Simulation summary

| Crystal | Symmetry | System | Theory | Nb-site substitutional solution enthalpy of Pt [eV] | Heat of solution of platinum on the niobium sublattice at the solubility limit [eV] | Volume change per Pt atom substituting for Nb [Å³] | Binding energy between a vacancy and substitutional platinum on the niobium site [eV] |
|---|---|---|---|---|---|---|---|
| β-Nb2N | P-31m | dilute Pt solute | r2SCAN meta-GGA | 1.92 | 2.86 | 1.5 | 1.60 |